Simulation summary

monoclinic Sr4Mg3Pd2 (C2/m) / DFT-r2SCAN / absorption cross section per particle volume (C_abs/V) for a small sphere immersed in water, 400 to 700 nm 45 μm²/μm³ / absorption cross section per particle volume (C_abs/V) for a small sphere immersed in water, 700 to 1350 nm 5.8 μm²/μm³
orthorhombic YbAlAsO (Pmc2_1) / DFT-r2SCAN / E(VB) − E(VB−1) 0.00 eV
tetragonal Dy2Ti3Si4 (P4_12_12) / DFT-r2SCAN / DOS at the Fermi level 0.61 per eV per atom
ZnPt2AuO6 (Cmmm) / DFT-r2SCAN / imaginary part of the interband dielectric function at 0.5 eV 4.7 / imaginary part of the interband dielectric function at 0.75 eV 1.5 / imaginary part of the interband dielectric function at 1 eV 0.64 / imaginary part of the interband dielectric function at 1.25 eV 0.65 / imaginary part of the interband dielectric function at 1.5 eV 0.70 / imaginary part of the interband dielectric function at 2 eV 0.49
orthorhombic La2OS2 (Cmc2_1) / DFT-r2SCAN / principal component of the electric field gradient at the oxygen site 2.11 ×10²¹ V/m² / asymmetry parameter of the electric field gradient at O 0.64 / magnitude of the O quadrupole coupling constant 1.30 MHz / highest O NQR frequency 0.366 MHz
Tl2MgPu3O12 (C2/m) / DFT-r2SCAN / average electron effective mass 8.10 m₀
monoclinic CsSbO2 (C2/c) / r2SCAN shifted to the HSE06 gap / RI (long-wavelength limit) 1.87 / ε∞ 3.50 / 589 nm refractive index 1.93 / birefringence in the long-wavelength limit 0.140 / birefringence Δn at 589 nm 0.158 / Abbe no. 20
Cs2NaErBr6 (Fm-3m) / r2SCAN+rVV10 shifted to the HSE06 gap / direct absorption onset at α = 10 μm⁻¹ 5.98 eV / α_dir(589 nm) 0.00 per μm / ideal solar cell efficiency for a 0.5 μm thick absorber with direct absorption only 0.0 %
orthorhombic Sc5HfRu6 (Immm) / DFT-r2SCAN / shortest Hf–Ru distance 2.75 Å / shortest Sc–Ru distance 2.76 Å
monoclinic HgCrTeO6 (C2/c) / DFT-r2SCAN / 5p orbital population per Te atom (occupied states) 1.2 / occupied Te 5p band center relative to the valence band maximum -6.13 eV / 2p orbital population per O atom (occupied states) 4.9 / occupied O 2p band center relative to the valence band maximum -3.46 eV
Sc6NiPt5 (Cmmm) / DFT-r2SCAN / ħω_p (intraband, unscreened) 6.26 eV / minimum principal-axis bare plasma energy ħω_p,min 6.18 eV / energy of the lowest plasmon mode 12.31 eV / −Re(ε)/Im(ε) at a wavelength of 633 nm 0.74 / solar absorptance of an opaque sample 36 % / visible transmittance T_vis at a film thickness of 10 nm 52 %
orthorhombic BaCaCuGe3 (Fmmm) / DFT-r2SCAN / DOS at the Fermi level 0.19 per eV per atom
orthorhombic YMgSi (Pnma) / DFT-r2SCAN / magnetic polarization J 0.086 T / spin polarization ratio at the Fermi level 15 %
tetragonal Nb6RhZn (I4/mmm) / DFT-r2SCAN / V/N 17.0 A^3/atom
tetragonal MnNi2AgN (P4/mmm) / DFT-r2SCAN / absorption cross section per particle volume (C_abs/V) for a small sphere immersed in water, 400 to 700 nm 18 μm²/μm³ / absorption cross section per particle volume (C_abs/V) for a small sphere immersed in water, 700 to 1350 nm 6.3 μm²/μm³
ThCr2Si2-type LaNi2As2 / DFT-r2SCAN / barycentre of the filled part of the As 4s band referenced to the Fermi energy -11.94 eV / 4p orbital population per As atom (occupied states) 3.6 / barycentre of the filled part of the As 4p band referenced to the Fermi energy -4.30 eV